Calculated properties

nickel, neutral monovacancy, in the nickel-rich limit by r2SCAN meta-GGA → formation energy 1.5 eV; vs lab value: Ni (Fm-3m): vacancy formation energy 1.72 eV (monovacancy, trapping model analysis, positron annihilation)